Task: estimate the r2SCAN+U result for tetragonal ZnNiGeO4 in No. 91.
Answer: elastic stiffness C11 329 GPa, elastic stiffness C12 105 GPa, elastic stiffness C13 155 GPa, elastic stiffness C33 255 GPa, elastic stiffness C44 107 GPa and elastic stiffness C66 56.2 GPa

Q: What does r²SCAN give for tetragonal LuBi2O4Br in No. 123?
A: The elastic stiffness C11 is 177 GPa, the elastic stiffness C12 is 97.1 GPa, the elastic stiffness C13 is 33.6 GPa, the elastic stiffness C33 is 86.4 GPa, the elastic stiffness C44 is 28.3 GPa and the elastic stiffness C66 is 93.4 GPa.

Q: What does r2SCAN+rVV10 give for monoclinic C10H10Cd2N4O10 in No. 14?
A: The elastic stiffness C11 is 67.8 GPa, the elastic stiffness C12 is 18.9 GPa, the elastic stiffness C13 is 37.2 GPa, the elastic stiffness C22 is 31.1 GPa, the elastic stiffness C23 is 18.2 GPa and the elastic stiffness C33 is 71.8 GPa.

Task: estimate the r²SCAN result for monoclinic Ca2Au2ZnIn3 in No. 8.
Answer: elastic stiffness C44 50.7 GPa, elastic stiffness C55 36.1 GPa, elastic stiffness C66 26.6 GPa, elastic stiffness C15 -1.3 GPa, elastic stiffness C25 3.1 GPa and elastic stiffness C35 -1.1 GPa

Q: What does r2SCAN+rVV10 give for monoclinic Mg(HSeO3)2·4H2O in No. 15?
A: The elastic stiffness C44 is 5.6 GPa, the elastic stiffness C55 is 17.4 GPa, the elastic stiffness C66 is 8.3 GPa, the elastic stiffness C15 is -3.3 GPa, the elastic stiffness C25 is 4.5 GPa and the elastic stiffness C35 is -6.1 GPa.

Q: What does r²SCAN give for BaY2Ni4Ga2 in C2/m?
A: The elastic stiffness C46 is 9.6 GPa.

Task: estimate the r2SCAN+rVV10 result for low-temperature triclinic IrTe2.
Answer: elastic stiffness C45 1.0 GPa, elastic stiffness C46 0.9 GPa and elastic stiffness C56 -14.8 GPa

Q: What does r2SCAN+U give for C-type CrP3O9 in No. 9?
A: The elastic stiffness C44 is 56.1 GPa, the elastic stiffness C55 is 59.8 GPa, the elastic stiffness C66 is 71.6 GPa, the elastic stiffness C15 is -20.6 GPa, the elastic stiffness C25 is 0.0 GPa and the elastic stiffness C35 is 2.7 GPa.